Computed values

clean Ru(0001), surface Ru atom (bonded to 9 Ru, and to O of the adsorbate; level with the adsorbate-free surface's top heavy atom) beside reacted AlMe2(OiPr) (split into C4H10AlO (on Ru) and CH3 (on Ru)), coverage 0.99 per nm² | r2SCAN+rVV10 (remark: other products may be lower) | shortest bond length Ru-Ru 2.59 Å | longest bond length Ru-Ru 2.76 Å | bond length Ru-O (to the adsorbate) 2.16 Å